Computed values

At the PET-OMAD-S+D3(BJ) (machine-learned potential) level, ordered Cd₀.₂₅Zn₀.₇₅S₀.₇₅Te₀.₂₅ in P3m1 shows an E_form of -0.61 eV per atom.
At the r2SCAN level, CaCuN in P42/mmc shows a lattice constant a of 3.678 angstrom, a cell parameter along the c axis of 6.764 angstrom, a volumetric mass density of 4.269 g/cm³ and a ⟨dNN⟩ of 2.059 angstrom.